When the reaction PH2(tBu) → C4H10P* + H* (by P-H scission, with the H going to the surface's O, opening one of the surface's Si-O bonds; PH2(tBu) = (tert-butyl)phosphine) on amorphous SiO₂ surface bearing 4.1 OH groups per nm² (1.45 nm² surface unit cell, gas-phase pressure of 10 Pa) is calculated with transition-state theory on rev-vdW-DF2//r2SCAN+rVV10 (remark: this method missed its lab check on sticking probabilities; a lower path may exist; one patch of a glass that a learned potential made; the slab has a lower form; with estimated vibrations), the Arrhenius activation energy Ea with the adsorbed state as initial state, T = 250 °C is 2.36 eV, the lg(k/s⁻¹) for the reaction starting from the adsorbed state, 250 °C is -11.6, the lg(k_rev/s⁻¹), T = 250 °C is 2.9 and the log10(forward TOF / s⁻¹) at 250 °C, without the back reaction is -17.2. We ran transition-state theory on rev-vdW-DF2//r2SCAN+rVV10 on the reaction [CO2]H* + RuO4 → [CO2]ORuO2(OH)* at a full inhibitor layer of HCOOH (bound by HCOOH + NH2* → CHO2* + NH3; 4.3 per nm²) on a-Si₃N₄ with 4.3 NH₂/nm² and 4.3 NH/nm² (1.16 nm² surface unit cell, gas-phase pressure of 10 Pa) (remark: not checked against measurements; its edge-sharing tetrahedra may be unusually reactive; one patch of a glass that a learned potential made; the slab has a lower form; with estimated vibrations) and found that its Arrhenius activation energy Ea with the adsorbed state as initial state, T = 250 °C is 0.65 eV, its lg(k/s⁻¹) for the reaction starting from the adsorbed state, 250 °C is 4.9, its lg(k_rev/s⁻¹), T = 250 °C is -7.1 and its lg of the reactive collision probability at the surface at 250 °C is -7.3. We ran transition-state theory on optB88-vdW//r2SCAN+rVV10 on the reaction [C4H9S]* + HfCl4 → Cl* + [C4H9S]HfCl3 at a full inhibitor layer of butanethiol (bound by BuSH → C4H9S* + ½ H2; 5.7 per nm²) on clean ruthenium (0001) surface (1.57 nm² surface unit cell, gas-phase pressure of 10 Pa) (remark: not checked against measurements; from a constrained structure, not a true saddle; the top may be a constrained point on the way into the layer; with estimated vibrations) and found that its Arrhenius activation energy Ea with the adsorbed state as initial state, T = 250 °C is 2.41 eV, its lg(k/s⁻¹) for the reaction starting from the adsorbed state, 250 °C is -10.3 and its lg of the reactive collision probability at the surface at 250 °C is -23.3. We ran transition-state theory on optB88-vdW//r2SCAN+rVV10 on the reaction O-H* + hexyne → O-(hexyne·H)* (hexyne = 3-hexyne) on amorphous HfO₂ surface bearing 6.7 OH groups per nm² (1.19 nm² surface unit cell, gas-phase pressure of 10 Pa) (remark: r2SCAN+rVV10 missed its lab check on sticking probabilities; a lower path may exist; one patch of a glass that a learned potential made) and found that its Arrhenius activation energy Ea with the adsorbed state as initial state, T = 250 °C is 1.66 eV, its lg(k/s⁻¹) for the reaction starting from the adsorbed state, 250 °C is -5.2, its lg(k_rev/s⁻¹), T = 250 °C is -11.9 and its lg of the reactive collision probability at the surface at 250 °C is -13.5.